First-principles data

r2SCAN+D3(BJ) gives the S_i^0 defect in Pt3SeS3Te2 (P3m1) (36-atom supercell) a largest shift of a host atom of 0.690 Å.
r2SCAN predicts that a neutral Li interstitial in BaZnO2 (Cmcm) (32-atom cell) has a largest shift of a host atom of 0.442 Å.
r2SCAN gives the N_Ni^0 defect in Ni2W3N (P4_132) (24-atom supercell) a largest shift of a host atom of 0.138 Å.
r2SCAN gives a neutral V vacancy (site 2 of 6) in V16SiC4 (C2/m) (42-atom cell) a largest shift of a host atom of 0.172 Å.
r2SCAN predicts that the Y_i^0 defect in Au4Pd3Y (C2/m) (32-atom supercell) (remark: doubtful: a label or description may not fit the structure that was computed) has a largest shift of a host atom of 2.647 Å.
r2SCAN predicts that a neutral O interstitial in Ti2FeIr (Fm-3m) (32-atom cell) has a largest shift of a host atom of 0.425 Å.
r2SCAN gives a neutral C interstitial in BaSbAs2 (C2/m) (32-atom cell) a largest shift of a host atom of 0.980 Å.
r2SCAN gives the H_i^0 defect in NiCoAs (P-62m) (27-atom supercell) a largest shift of a host atom of 0.140 Å.